DFT results

According to HISS, Pb2SiC (space group R3m) (at 1.5 GPa) has a density of states N(E) averaged over approximately E_F ± 0.2 eV of 0.218 states/eV per atom.
At the WC level, ScRh4Al3 (space group Pmmm, No. 47) shows a density of states N(E) averaged over approximately E_F ± 0.2 eV of 0.283 states/eV per atom.
At the MVS level, Ti3Re4Si (space group Pmmm, No. 47) shows a density of states N(E) averaged over approximately E_F ± 0.2 eV of 0.752 states/eV per atom.
At the DFT (LDA) level, Zr5WZn2 (space group I4/mmm, No. 139) shows a density of states N(E) averaged over approximately E_F ± 0.2 eV of 1.084 states/eV per atom.
At the r2SCAN+D3(BJ) level, Ge3S4Te2 (space group P3m1, No. 156) shows a density of states N(E) averaged over approximately E_F ± 0.2 eV of 0.464 states/eV per atom.
According to optPBE-vdW, SeTe (space group C2/m) has a density of states N(E) averaged over approximately E_F ± 0.2 eV of 0.328 states/eV per atom and an avg. Fermi velocity v_F of 7.377 10⁵ m/s.
At the DFT-r2SCAN level, Zr4AlCdC2 (space group P-6m2, No. 187) shows a density of states N(E) averaged over approximately E_F ± 0.2 eV of 0.507 states/eV per atom.
At the DFT-PBEsol level, diyttrium carbide electride (space group R-3m, No. 166) ([0001]–[11-20] shear strain: +3.6%) shows a density of states N(E) averaged over approximately E_F ± 0.2 eV of 0.925 states/eV per atom, an avg. Fermi velocity v_F of 2.305 10⁵ m/s, a strain energy E_s of 0.958 meV atom⁻¹ and a τ_shear of 0.406 GPa.
According to PBEsol+SOC, tantalum (space group Im-3m, No. 229) has a density of states N(E) averaged over approximately E_F ± 0.2 eV of 1.374 states/eV per atom and an avg. Fermi velocity v_F of 5.899 10⁵ m/s.
At the r2SCAN+rVV10 level, SnHfReS6 (space group P3m1, No. 156) shows a density of states N(E) averaged over approximately E_F ± 0.2 eV of 0.148 states/eV per atom, a spin polarisation in the vicinity of the Fermi level of 2.63 % and a maximum spin magnetic moment on a single atom of 2.529 μ_B.
According to GW (G₀W₀@PBE), Fe (space group Fm-3m) (remark: doubtful: the k-mesh, or the interpolation on it, may be too coarse) has a density of states N(E) averaged over approximately E_F ± 0.2 eV of 1.670 states/eV per atom.
According to DFT-PBEsol, Ba2PbAl (space group R3m) has a density of states N(E) averaged over approximately E_F ± 0.2 eV of 0.769 states/eV per atom and an avg. Fermi velocity v_F of 3.308 10⁵ m/s.
At the DFT-PBEsol level, YGa (space group Cmcm, No. 63) ([100] axis strained uniaxially by -1%) shows a density of states N(E) averaged over approximately E_F ± 0.2 eV of 0.883 states/eV per atom, an avg. Fermi velocity v_F of 2.937 10⁵ m/s, a strain energy E_s of 0.585 meV atom⁻¹ and a uniaxial stress (tension positive) of -0.718 GPa.
At the SCAN level, Sc4Sb3Se (space group Cmmm) shows a density of states N(E) averaged over approximately E_F ± 0.2 eV of 0.298 states/eV per atom.
According to WC, Ni2AgSn4 (space group R-3m) has a density of states N(E) averaged over approximately E_F ± 0.2 eV of 0.378 states/eV per atom.
According to HSEsol, Sr3Al2In4 (space group C2/m, No. 12) has a density of states N(E) averaged over approximately E_F ± 0.2 eV of 0.300 states/eV per atom.